Simulation summary

Task: estimate the r2SCAN result for YNbSi (space group I4/mmm).
Answer: shear modulus 41.2 GPa, Young's modulus 110 GPa, Poisson ratio 0.33, density 5.61 g/cm³, hydrostatic bulk modulus 106 GPa and universal anisotropy index 15

Q: What does r2SCAN+rVV10 give for Sr2SnGeN (space group P21/m)?
A: The field gradient Vzz (Sn) is -17.6 ×10²¹ V/m², the field gradient's asymmetry (Sn) is 0.34, the field gradient Vzz (Ge) is -5.02 ×10²¹ V/m², the field gradient's asymmetry (Ge) is 0.81, the quadrupole coupling size (Ge) is 23.8 MHz and the highest NQR line (Ge) is 3.75 MHz.

Task: estimate the r2SCAN result for YSbO2S (space group P21/m).
Answer: mean Bader charge (Y) 2.16 e, mean Bader charge (Sb) 1.89 e, mean Bader charge (O) -1.36 e and mean Bader charge (S) -1.33 e

Task: estimate the HSE06 result for K3Zn2PtO6 (space group C2/m).
Answer: theoretical band gap 0.00 eV

Q: What does r2SCAN give for Mg6Al7 (space group #166)?
A: The volume is 19.1 Å³/atom.

Q: What does r2SCAN+U give for Tl3Mg2VF9 (space group #164)?
A: The mean Bader basin volume (Tl) is 23.8 Å³, the mean Bader basin volume (Mg) is 4.6 Å³, the mean Bader basin volume (V) is 10.1 Å³ and the mean Bader basin volume (F) is 13.1 Å³.

Task: estimate the r2SCAN result for Ra2RuF8 (space group #12).
Answer: electrons per atom (filled shells, Ru 4d) 5.6, band centre from the valence band top (filled shells, Ru 4d) -3.85 eV, electrons per atom (filled shells, F 2p) 5.7 and band centre from the valence band top (filled shells, F 2p) -4.07 eV

Task: estimate the r2SCAN result for ruthenium-99 Mössbauer spectra of V5Ru6Rh (space group #71).
Answer: mean isomer shift against Ru metal 0.05 mm/s

Q: What does r2SCAN give for CsLiRe2O8 (space group #164)?
A: The mean Bader charge (Cs) is 0.92 e, the mean Bader charge (Li) is 0.93 e, the mean Bader charge (Re) is 2.92 e and the mean Bader charge (O) is -0.96 e.

Task: estimate the r2SCAN result for TaNb2Ru3 (space group #51).
Answer: states at Fermi level with spin-orbit coupling 0.34 per eV per atom and cohesive energy with spin-orbit coupling 6.77 eV/atom

Task: estimate the r2SCAN result for Ni5Ga3Sn2 (space group #63).
Answer: resistivity times mean free path along worst axis 19.5 ×10⁻¹⁶ Ω m²

Q: What does r2SCAN give for VCrPt6 (space group #187)?
A: The volume is 14.8 Å³/atom.